Calculated properties

- trigonal ordered Zr<sub>0.75</sub>Ti<sub>0.25</sub>Sb<sub>0.5</sub>As<sub>0.5</sub> (space group P3m1): DFT-r2SCAN lattice parameter a 3.891 Å, unit-cell edge length c 13.16 Å
- beta-magnesium molybdate, Pd at the Mg position (site 1 of 2), substituted fraction x = 1/4: DFT-r2SCAN lattice parameter a 10.28 Å, lattice parameter b 9.437 Å, unit-cell edge length c 7.094 Å, avg. dopant–NN distance (6 neighbors) 2.176 Å, per-atom volume change ΔV/V<sub>0</sub> 2.696 %
- BaMgPt2In (space group I-4m2), Cd substituting for In, 1 in 5: DFT-r2SCAN lattice parameter a 4.420 Å, unit-cell edge length c 11.98 Å, avg. dopant–NN distance (4 neighbors) 2.802 Å, per-atom volume change ΔV/V<sub>0</sub> -0.128 %
- L1₂-ordered AgPt<sub>3</sub>: DFT-PBEsol lattice parameter a 3.939 Å [measured: a = 3.89 Å (L1_2)]